Simulation summary

compound & space group & method & net moment [μB/atom] \\
\hline
Cr$_{2}$MoO$_{9}$ & No. 123 & PBE & 0.1 \\
WVS2Te2 & P3m1 & PBE & 0.1 \\